Calculated properties

amorphous Si<sub>28</sub>B<sub>6</sub>P<sub>4</sub>O<sub>75</sub> (BPSG, 3 B : 2 P : 14 Si), reaction P=O + H2 → P(H)-OH of one molecule with one P=O bond, at one 1.46 Å bond picked for a low transition state, with the attacked P bonded to O at 1.46, O at 1.56, O at 1.57 and O at 1.58 Å, and the double bond's O to 1 P, before the molecule comes | r2SCAN+rVV10 (remark: the glass is a bond-switching model) | Bader charge on the attacked P atom 3.74 e | AIM charge on the O of the double bond -1.46 e